Formula & Space group & Case & Theory & Remark & Result \\
\hline
a-InGaZnO (In:Ga:Zn = 1:4:1) & - & O atom (neighbours Ga at 1.87 Å (which has 4 O), Ga at 1.95 Å (4 O), Ga at 2.14 Å (5 O), Ga at 2.30 Å (6 O); 3.93 Å from the defect) at an O vacancy holding one H (charge +1; as H on metal; the missing O was bonded to 1 In and 2 Ga; nearest metals Ga at 1.9 Å, In at 2.5 Å, Ga at 2.9 Å, Ga at 2.9 Å and Ga at 3.3 Å) & LAK ΔSCF on r2SCAN geometries & not checked against measurements; a learned potential made the glass; without the cell's charged background, about 0.2 eV higher per unit of positive charge & O 1s core-level shift (CLS) from the mean O binding energy in the pristine film 0.20 eV \\
SiO$_2$ on (001)-oriented Si$_{0.75}$Ge$_{0.25}$ strained to match the silicon lattice & - & O atom (bonded to 2 Si at 1.61 to 1.62 Å with an angle of 136°; 5.4 Å into the amorphous SiO2 from the interface) in a stack & HSE06 ΔSCF & atoms' shifts narrowly missed their lab check; one small model of the interface; the alloy is an ordered stand-in & O 1s core-electron binding energy shift (ΔCEBE), with the a-SiO$_2$ interior average set to zero -0.03 eV \\
orthorhombic Hf0.5Zr0.5O2(100) on amorphous SiO2 & - & O atom (bonded to 2 Hf at 2.13 to 2.22 Å and 2 Zr at 2.20 to 2.26 Å; 4.9 Å from the defect's centre; 2.4 Å into the orthorhombic Hf0.5Zr0.5O2 from the interface) at an O vacancy (charge 0; 2.1 Å into the amorphous SiO2 from the interface) in a stack & PBEsol ΔSCF on HSE06 geometries & atoms' shifts narrowly missed their lab check; one small model of the interface; the alloy is an ordered stand-in & O 1s CLS vs. the same atom with the defect absent -0.02 eV; initial-state term of ΔE$_B$(O 1s) relative to the same atom in the defect-free model 0.00 eV; final-state term of ΔE$_B$(O 1s) relative to the same atom in the defect-free model -0.02 eV \\
amorphous In-Ga-Zn oxide (In:Ga:Zn = 1:3:6) & - & O atom (of a hydroxyl; neighbours Zn at 2.00 Å (which has 4 O), Zn at 2.12 Å (5 O), Zn at 2.19 Å (5 O); H at 0.990 Å; 0.99 Å from the defect) at interstitial H (charge +1; as a hydroxyl; nearest metals Zn at 2.4 Å, Zn at 2.5 Å, Zn at 2.6 Å, Zn at 2.8 Å and Zn at 2.9 Å) & HSE06 ΔSCF on r2SCAN geometries & a learned potential made the glass; includes a lasting rearrangement of the glass; without the cell's charged background, about 0.2 eV higher per unit of positive charge & O 1s core-level shift (CLS) from the mean O binding energy in the pristine film 1.27 eV \\
beta-gallia & - & bismuth incorporated on the gallium sublattice, charge +2, on the Ga site with 6 O at 1.94 to 2.07 Å, atom: O with 3 Ga at 1.92 to 2.16 Å and 1 Bi at 2.14 Å, 2.1 Å from the defect & HSE06 ΔSCF on r2SCAN geometries & such values missed their lab check & ΔE$_B$(O 1s) relative to the same site in the perfect lattice 1.22 eV; O 1s core-level binding energy shift relative to the average over O sites in the perfect crystal 1.32 eV \\
amorphous InGaZn$_4$O$_7$ capped with amorphous Al$_2$O$_3$ & - & O atom (bonded to 1 H at 0.97 Å and 2 Al at 1.87 to 1.88 Å; bonded to the added H; 2.7 Å into the amorphous Al2O3 from the interface) at an O vacancy with added 2 H (charge +4; 1.6 Å into the amorphous Al2O3 from the interface) in a stack & HSE06 ΔSCF & atoms' shifts narrowly missed their lab check; one small model of the interface; includes a wider rearrangement of the stack; atoms move off their sites; the passivant doesn't stay bonded at the defect; includes this model's interface dipole & O 1s core-electron binding energy shift (ΔCEBE), zeroed at the interior average of the amorphous InGaZn$_4$O$_7$ film without the defect 3.02 eV \\
α-quartz SiO2 & P3221 & As on Si's site next to N on O's site, charge 0, atom: O with 1 Si at 1.64 Å and 1 As at 1.72 Å, 1.7 Å from the defect & PBEsol ΔSCF on r2SCAN geometries & such values missed their lab check & O 1s XPS chemical shift relative to the defect-free host 0.18 eV \\
low-density amorphous InGaZnO$_4$ (5.24 g/cm³) & - & O atom (of a hydroxyl; neighbours Zn at 1.97 Å (which has 4 O), In at 2.22 Å (5 O), In at 2.46 Å (3 O); H at 0.975 Å; 0.97 Å from the defect) at interstitial H (charge -1; as a hydroxyl; nearest metals Zn at 2.5 Å, In at 2.5 Å, In at 2.6 Å, Zn at 2.6 Å and In at 3.6 Å) & HSE06 ΔSCF on r2SCAN geometries & a learned potential made the glass; metals trap two of the electrons, and in HSE06 such forms are almost never as stable as charge +1; includes a lasting rearrangement of the glass; without the cell's charged background, about 0.2 eV higher per unit of positive charge & O 1s core-level shift (CLS) from the mean O binding energy in the pristine film 1.05 eV \\
a-Al$_2$O$_3$ on bixbyite-type In$_2$O$_3$(001) & - & O atom (bonded to 1 Al at 1.73 Å and 2 In at 2.16 to 2.23 Å; 0.2 Å into the amorphous Al2O3 from the interface) in a stack & HSE06 ΔSCF & atoms' shifts narrowly missed their lab check; one small model of the interface; includes this model's interface dipole & core-level O 1s binding-energy shift (relative to the mean line inside the bixbyite In2O3) -0.25 eV \\
hydroxylated wurtzite ZnO(0001) (5.6 bridging OH/nm²) & - & O atom (in C2H5O3Zn; bonded to 2 O) of the adsorbed product of the step O-ZnEt* + O3 → O-Zn(OOOEt)* (earlier: ZnEt2 binds at O-H and loses Et as C2H6), 0.92 nm⁻² coverage & HSE06 ΔSCF on r2SCAN+rVV10 geometries & not checked against measurements; the slab has an unscreened polarization field; the product may have lower forms; less sure, as electrons probably drifted into a level that the hole pulls down & core-level O 1s binding-energy shift (relative to O bonded to 2 O in gaseous O3) -10.10 eV \\
m-HfO$_2$(001)/a-SiO$_2$ heterostructure & - & O atom (bonded to 3 Hf at 2.07 to 2.10 Å; 2.8 Å from the defect's centre; 3.2 Å into the monoclinic HfO2 from the interface) at an O vacancy with added 2 H (charge 0; 1.2 Å into the monoclinic HfO2 from the interface) in a stack & HSE06 ΔSCF & atoms' shifts narrowly missed their lab check; one small model of the interface & O 1s core-level shift relative to the mean binding energy inside the defect-free monoclinic HfO$_2$ 0.04 eV \\
tetragonal rutile tin(IV) oxide & - & osmium incorporated on the tin sublattice, charge +2, atom: O with 1 Os at 1.87 Å and 2 Sn at 2.25 Å, 1.9 Å from the defect & PBEsol ΔSCF on r2SCAN geometries & such values missed their lab check; less sure, as charge may have moved towards the hole & O 1s XPS chemical shift relative to the defect-free host 1.23 eV \\